DFT results

## tetragonal spinel Zn2GeO4, wavelength: 266, thickness: 1200, diameter: 40, bias: 3, gap: HSE06, bands: semilocal
AMSET (on r2SCAN's bands) results
mobility of electrons in the photodiode: 258.8 cm²/(V s)
mobility of holes in the photodiode: 14.6 cm²/(V s)